Relaxed structures from a DFT study of As on Al's site near the interface of Al2O3 on cation-terminated In0.5Ga0.5As(001)

They can include metastable forms and reference structures, such as a clean host or a free molecule. Learned potentials proposed many of the starting structures, and made any amorphous part.

A periodic cell (Al115As97Ga56H4In56O196), relaxed in HSE06:
524
Lattice="11.849 11.7451 0 -11.849 11.7451 0 0.4268 0.5867 31.418" pbc="T T T"
In -5.327 5.625 0.035
In -5.329 17.39 0.023
Ga -2.764 3.128 0.077
O -3.99 10.57 0.137
O 7.871 10.59 0.105
In 0.502 11.846 0.084
In -11.356 11.854 0.078
Ga -2.757 14.872 0.085
Ga 2.665 3.317 0.239
Ga 2.689 15.038 0.23
In -0.414 6.594 0.28
In -0.445 18.38 0.265
In 6.142 11.801 0.441
In -5.706 11.796 0.468
Ga 2.943 9.172 0.847
Ga -2.88 9.259 0.844
Ga 8.963 9.277 0.832
Ga -8.931 9.169 0.857
As 4.405 4.743 1.519
As 4.403 16.477 1.52
As -1.576 16.46 1.647
As -1.587 4.702 1.658
As -4.189 13.543 1.662
As 7.655 13.542 1.654
As -4.307 7.446 1.762
As 1.566 7.47 1.819
As -10.149 13.412 1.832
As 1.709 13.407 1.829
As -4.301 19.203 1.756
As 1.548 19.209 1.821
As -1.292 10.762 1.877
As 10.554 10.768 1.874
As -7.411 10.623 2.019
As 4.454 10.629 2.014
In 0.059 3.215 3.115
In -5.905 15.01 3.075
In 0.067 14.964 3.101
In 5.945 15.006 3.078
Ga 3.123 6.085 3.192
Ga -2.809 12.1 3.227
Ga 9.036 12.104 3.228
Ga 3.116 17.823 3.188
Ga -2.942 6.064 3.259
In -5.835 8.955 3.283
In 6.024 8.961 3.284
In 0.099 9.108 3.308
Ga -2.936 17.815 3.251
In 0.095 20.858 3.309
Ga -8.824 12.092 3.408
Ga 3.029 12.087 3.404
As 1.704 4.626 4.628
As -4.196 10.524 4.624
As 7.656 10.53 4.631
As 1.706 16.366 4.626
As -1.518 1.835 4.714
As -4.31 4.615 4.7
As -7.494 7.587 4.731
As -1.526 7.571 4.681
As 4.362 7.595 4.732
As -7.362 13.546 4.722
As 4.485 13.545 4.722
As -1.511 13.585 4.702
As -4.304 16.364 4.69
As -1.525 19.319 4.681
As -10.15 10.535 4.794
As 1.703 10.535 4.791
In 0.12 6.119 6.113
Ga -2.872 9.069 6.143
Ga 8.982 9.071 6.145
In -5.787 11.982 6.125
In 6.059 11.988 6.128
In 0.125 17.863 6.106
In 0.062 0.306 6.158
Ga -2.904 3.218 6.198
Ga 3.057 3.217 6.164
In -5.853 6.13 6.167
In 6.006 6.133 6.159
Ga -8.802 9.07 6.237
Ga 3.052 9.077 6.236
In 0.064 12.057 6.15
Ga -2.896 14.966 6.187
Ga 3.058 14.961 6.167
As 1.69 1.744 7.629
As -1.496 4.686 7.62
As 4.414 4.678 7.634
As -4.252 7.617 7.622
As 1.672 7.589 7.642
As 7.604 7.616 7.618
As 10.336 10.547 7.617
As -7.396 10.55 7.634
As -1.516 10.554 7.605
As 4.45 10.56 7.637
As -4.229 13.456 7.636
As 1.688 13.493 7.63
As 7.609 13.458 7.65
As -1.487 16.429 7.612
As 4.407 16.419 7.646
As 1.671 19.322 7.647
In 0.081 3.201 9.101
Ga 3.058 6.137 9.098
Ga -2.863 6.155 9.08
In -5.843 9.067 9.123
In 0.064 9.08 9.073
In 6.018 9.076 9.11
Ga -8.781 12.016 9.086
Ga -2.859 12 9.111
Ga 3.06 12.022 9.091
Ga 8.984 11.996 9.112
In -5.83 14.943 9.078
In 6.009 14.944 9.098
In 0.085 14.951 9.106
Ga -2.85 17.898 9.071
Ga 3.047 17.87 9.117
In 0.064 20.807 9.084
As -4.232 4.687 10.546
As -10.168 10.53 10.52
As 1.659 10.553 10.531
As -4.214 16.421 10.522
As 1.677 4.692 10.554
As -1.499 7.603 10.567
As 4.434 7.58 10.568
As -4.238 10.538 10.574
As 7.622 10.526 10.582
As -7.414 13.486 10.558
As -1.485 13.463 10.586
As 4.416 13.487 10.574
As 10.353 13.462 10.581
As 1.665 16.433 10.586
As -1.503 19.335 10.581
As 4.427 19.309 10.59
Ga -2.864 3.229 12.012
Ga 3.059 3.229 11.987
In 6.085 6.14 12.034
Ga -2.888 9.045 12.024
Ga 3.006 9.053 11.956
In 6.063 12.05 12.023
In 11.961 11.973 12.033
In -5.784 12.061 12.039
Ga -2.856 14.973 12.011
Ga 3.037 14.959 12.024
Ga 3.009 20.783 11.984
In 0.113 6.157 12.055
Ga 8.967 9.036 12.05
In 0.113 12 12.081
In 0.095 17.897 12.095
In 6.046 17.863 12.086
As 4.401 10.513 13.342
As 1.689 1.779 13.436
As -7.434 10.51 13.355
As -1.473 4.662 13.504
As 4.466 4.663 13.458
As 1.679 7.653 13.539
As -1.541 10.505 13.486
As 10.357 10.48 13.486
As 1.68 13.541 13.527
As -4.203 13.564 13.515
As 7.625 13.555 13.504
As -1.501 16.396 13.536
As 4.429 16.37 13.522
As -4.19 7.577 13.562
As -4.199 19.313 13.582
As 1.653 19.406 13.569
Ga -8.764 12 14.764
Ga 3.095 11.967 14.803
Ga 3.132 6.157 14.895
In -5.838 9.144 14.878
In 5.922 9.081 14.865
Ga 9.033 12.037 14.863
Ga -2.83 12.052 14.933
Ga 3.044 17.862 14.926
In 0.092 3.181 14.989
Ga -2.817 6.06 15.042
In -0.076 8.981 15.019
In -5.848 14.977 15.024
In 0.043 14.947 15.078
In 5.959 14.894 15.069
Ga -2.826 17.806 15.091
In -0.055 20.748 15.12
As 7.527 10.642 16.175
As -10.246 10.725 16.241
As 1.535 10.696 16.197
As 1.896 4.576 16.311
As -4.372 10.756 16.319
As -7.277 13.194 16.314
As 4.519 19.308 16.348
As 4.483 13.179 16.448
As 10.413 13.361 16.44
As 1.665 16.497 16.444
As 4.456 7.607 16.452
As 7.661 16.295 16.507
As -1.435 13.328 16.55
As -4.215 16.346 16.582
As -1.448 7.41 16.661
As -1.518 19.194 16.716
Ga 2.939 20.81 17.384
Ga 2.732 9.041 17.467
Ga -3.058 9.116 17.526
Ga -8.686 14.611 17.638
Ga 3.046 14.801 17.557
Ga 8.841 9.235 17.653
In -5.393 6.477 17.752
In 6.462 6.582 17.858
Ga 8.935 14.602 17.946
In 0.41 0.551 18.018
In 0.605 5.989 18.02
Ga -2.958 14.585 18.026
In 6.352 12.012 18.067
In 0.533 12.23 18.096
O 1.459 7.861 18.195
O 1.578 19.767 18.166
In -5.726 12.149 18.3
In 0.451 18.007 18.304
O -4.437 8.175 18.41
O 1.641 2.22 18.546
O 7.282 8.441 18.508
O 4.462 15.47 18.507
O 9.588 10.584 18.559
O 1.736 13.898 18.673
O -3.975 13.25 18.944
O 7.923 13.261 18.876
O -7.429 15.076 18.94
H -2.139 3.733 18.974
O -8.898 10.001 19.08
O 2.541 10.03 19.076
O -3.107 10.189 19.143
H -2.201 15.478 19.05
O 3.434 5.985 19.513
O -7.481 12.477 19.598
O 3.293 17.793 19.595
Al 1.512 20.761 19.6
O 0.758 4.756 19.729
Al 1.094 8.65 19.711
O -6.072 10.304 19.692
O 5.543 10.703 19.651
Al 4.599 16.71 19.664
Al 4.655 4.835 19.792
Al -4.612 9.32 19.769
O 0.719 16.417 19.762
O -5.701 17.589 19.819
O 6.039 17.738 19.759
Al 6.338 9.076 19.864
O -0.508 9.353 19.85
Al 1.221 3.07 20.034
Al 10.439 10.701 20.049
O -0.184 11.784 19.973
O -0.107 21.169 19.973
O 0.036 23.602 19.986
O 4.706 8.422 20.093
Al -1.688 10.707 20.145
Al 1.188 14.773 20.103
Al -7.754 10.827 20.166
Al 3.841 9.983 20.259
O -0.103 18.734 20.429
As 4.517 14.016 20.547
O 0.14 7.2 20.599
Al -7.416 14.015 20.588
Al 8.184 13.171 20.677
O -0.289 2.585 20.794
Al 3.492 7.095 20.824
Al -3.8 13.232 20.77
O -0.332 14.284 20.849
O 6.396 13.846 20.876
O -5.522 13.936 20.922
O 2.352 8.43 20.986
O 2.325 20.09 20.999
O 2.666 3.017 21.054
O -2.236 12.281 21.129
O 9.73 12.279 21.069
O 4.977 15.681 21.141
Al 3.089 18.565 21.076
Al 0.659 5.679 21.229
O 7.135 8.246 21.243
O -4.655 8.252 21.222
O 2.61 14.846 21.203
Al 0.408 17.311 21.231
O -2.232 21.311 21.226
Al -0.783 20.146 21.328
Al -5.639 6.75 21.363
Al 6.26 6.685 21.426
Al -0.9 8.445 21.421
O 8.666 14.86 21.421
O -6.997 15.775 21.38
O -2.311 9.675 21.513
O -3.244 14.849 21.516
Al -0.4 12.611 21.632
Al 11.546 12.664 21.609
O -8.625 10.652 21.812
Al 6.898 15.41 21.842
Al -1.435 3.371 21.9
O 3.226 10.599 21.885
O -4.457 11.914 21.931
O 7.5 11.908 21.868
Al -5.094 15.429 21.932
O 2.285 5.774 21.981
Al -1.527 15.048 21.964
O 4.567 18.648 22.026
O -0.77 5.016 22.149
O 4.656 6.848 22.119
O 4.418 12.952 22.109
O 2.041 17.475 22.074
O -7.491 12.956 22.17
O -0.899 16.689 22.248
O 6.992 17.173 22.284
Al 3.133 4.181 22.397
Al 8.523 8.604 22.391
O 1.296 12.7 22.365
O -10.517 12.751 22.401
O -4.826 17.163 22.388
O -1.92 19.199 22.445
O -1.987 7.431 22.46
Al -3.396 8.594 22.538
Al 2.182 21.033 22.496
O 0.327 9.105 22.567
Al 2.134 9.254 22.554
Al -5.812 12.833 22.615
Al 6.139 12.779 22.564
Al 2.848 15.907 22.601
O 0.374 20.77 22.592
Al 9.114 11.494 22.743
Al -2.828 11.446 22.802
Al -8.92 12.148 22.832
Al 2.917 12.138 22.778
O -0.942 11.464 23.048
O 10.969 11.462 22.985
O -0.779 2.39 23.229
O -0.817 14.063 23.263
O 6.637 14.415 23.276
Al -1.486 6.061 23.436
O -5.27 14.424 23.372
Al -1.573 17.844 23.492
O 1.647 3.811 23.58
O 8.645 9.968 23.595
O 4.159 16.499 23.615
O 4.197 4.73 23.723
O 2.921 8.122 23.673
O -3.306 9.957 23.739
O 1.507 15.508 23.715
O 2.912 19.877 23.658
Al 1.116 2.126 23.793
Al 3.827 6.546 23.769
O -4.274 7.666 23.843
Al 1.024 13.788 23.796
Al 3.786 18.323 23.812
O -4.195 19.448 23.797
Al 0.002 21.985 23.828
Al -0.022 10.263 23.882
O 8.933 12.904 23.91
Al -4.436 5.94 23.962
O -2.972 12.869 23.964
O 1.792 10.33 24.134
Al -4.532 17.753 24.066
O 1.83 22.108 24.085
O -2.803 5.152 24.17
O 6.266 12.194 24.318
O 2.861 13.079 24.297
O -2.854 16.954 24.28
O -0.059 6.401 24.437
O -5.645 12.19 24.39
O -8.992 13.067 24.374
Al 7.428 13.513 24.548
O -0.103 18.15 24.457
Al -4.471 13.495 24.607
Al 1.23 5.142 24.717
O 5.3 6.791 24.756
Al 1.116 16.891 24.81
O 5.21 18.515 24.802
Al -1.525 13.404 24.922
Al 10.37 13.462 24.879
Al 8.229 8.957 25.035
Al -3.679 8.917 25.141
Al 2.435 8.976 25.136
Al 2.423 20.755 25.115
O 0.292 1.497 25.219
O 0.26 13.148 25.233
Al 5.061 16.507 25.215
O 6.845 16.55 25.171
O 2.633 17.646 25.244
O -0.8 21.336 25.244
O 2.669 5.958 25.263
O -0.819 9.559 25.275
Al -6.776 16.446 25.259
O -5.009 16.547 25.268
O -5.494 9.53 25.429
O 6.386 9.553 25.355
O -2.347 19.336 25.544
O -2.378 7.556 25.555
Al -3.267 4.15 25.694
Al -0.422 7.78 25.721
Al -3.288 15.888 25.723
Al -0.435 19.553 25.716
O -1.574 3.381 25.785
Al 6.129 11.238 25.82
Al 3.734 13.258 25.849
O -1.584 15.089 25.801
Al -6.455 8.143 25.928
Al 5.426 8.167 25.875
Al -5.743 11.225 25.878
Al -8.104 13.246 25.897
O 4.638 14.843 25.918
O 7.875 14.276 26.007
O -7.183 14.808 25.994
O -3.978 14.258 26.058
O 1.269 8.318 26.244
O 3.764 8.765 26.247
O 1.265 20.071 26.219
O 3.738 20.521 26.241
O 1.061 4.331 26.297
O -2.079 12.24 26.312
O 9.791 12.28 26.263
O 1.016 16.08 26.374
O 4.625 11.851 26.47
O 8.615 9.733 26.643
O -7.234 11.839 26.563
O -3.244 9.686 26.724
Al -1.556 10.503 26.731
Al 10.307 10.541 26.684
Al 0.782 1.072 26.823
Al 0.764 12.791 26.849
O 4.552 5.388 26.93
O 4.541 17.128 26.921
Al 2.647 5.123 27.015
Al 2.636 16.853 27.033
Al -2.456 18.411 27.041
Al -0.388 3.678 27.085
O -0.699 6.58 27.06
Al -2.462 6.662 27.066
O -5.267 7.467 27.104
O 6.582 7.502 27.087
O 0.27 11.178 27.09
O 2.423 13.249 27.081
O -9.418 13.255 27.125
Al -0.444 15.408 27.137
O -0.694 18.336 27.056
O 0.282 22.949 27.052
O -3.132 5.061 27.231
O -4.872 12.054 27.231
O 6.989 12.068 27.177
O -3.094 16.799 27.264
Al -3.368 13.043 27.394
Al 8.495 13.057 27.35
Al 2.635 8.097 27.621
Al 2.615 19.851 27.61
Al -6.976 15.441 27.749
Al 4.873 15.427 27.7
O -0.261 2.081 27.863
O -0.273 13.806 27.89
O 1.945 6.46 27.993
Al 7.651 8.874 27.989
O 1.934 18.206 27.987
Al 5.616 6.362 28.14
Al -4.203 8.828 28.062
O 3.117 3.829 28.212
O -1.005 9.452 28.23
O 3.125 15.554 28.198
Al 5.602 18.084 28.15
O -1.005 21.227 28.189
Al 5.454 12.121 28.319
Al 0.284 6.215 28.448
O 4.188 7.575 28.443
O 6.075 9.746 28.416
Al -6.413 12.151 28.365
O 4.934 13.846 28.411
Al 0.271 17.953 28.449
O -2.971 19.243 28.438
O 4.178 19.317 28.419
O -2.97 7.456 28.489
O -5.757 9.695 28.477
O -6.917 13.872 28.494
O -3.086 14.435 28.536
O 8.752 14.441 28.499
O -5.571 16.396 28.493
O 6.266 16.373 28.47
Al 0.395 10.399 28.63
Al 0.395 22.172 28.596
O -0.075 4.504 28.681
O 1.992 9.529 28.703
Al 3.107 13.703 28.726
Al -3.835 15.99 28.729
Al 8.003 15.987 28.709
O -0.108 16.248 28.722
O 1.984 21.289 28.686
O 9.273 12.092 28.816
Al -8.749 13.724 28.762
O -2.594 12.075 28.862
O -8.114 11.923 29.149
O 3.746 11.907 29.097
Al 10.64 13.128 29.227
Al -1.22 13.105 29.26
Al -6.644 8.564 29.447
Al 5.234 8.596 29.421
Al -1.846 20.246 29.429
Al -1.837 8.469 29.472
O -3.378 9.508 29.527
O 8.46 9.543 29.466
O -0.384 7.186 29.687
O -0.058 11.744 29.747
O -0.388 18.959 29.668
O -0.052 23.51 29.721
O -5.672 7.104 29.773
O 6.218 7.147 29.755
Al -8.8 10.493 29.761
Al 3.067 10.492 29.752
Al -3.774 11.159 29.791
Al 8.094 11.193 29.76
O -5.321 12.04 29.845
O 6.541 12.062 29.811
O 1.732 2.139 29.919
O 1.743 13.861 29.893
Al 0.649 3.541 30.018
Al 0.657 15.264 30.025
O -3.535 4.752 30.434
O -3.525 16.507 30.449
O -0.954 2.679 30.546
O -7.662 9.388 30.587
O 4.227 9.413 30.58
O -0.943 14.403 30.572
H -7.713 15.005 30.686
H 4.162 14.97 30.682
O 1.49 4.648 31.076
O 1.517 16.363 31.07
O -1.392 8.781 31.197
O -9.688 10.789 31.247
O 2.19 10.799 31.24
O -1.415 20.555 31.16
